Simulation summary

binary-encounter-Bethe (BEB) theory on Hartree-Fock orbitals with an ωB97M-V threshold gives gaseous ZrCl3(O2CH) (name: trichloro(formato)zirconium) (remark: not checked against measurements; Hartree-Fock's electronic state may differ from DFT's) a maximum total EI cross section of 16.1 Å² and an electron energy at the peak of the ionisation cross section of 81 eV. binary-encounter-Bethe (BEB) theory on Hartree-Fock orbitals with an ωB97M-V threshold gives gaseous CrMe (name: methylchromium) (remark: not checked against measurements; Hartree-Fock's electronic state may differ from DFT's) a maximum total EI cross section of 7.11 Å² and an electron energy at the peak of the ionisation cross section of 70 eV.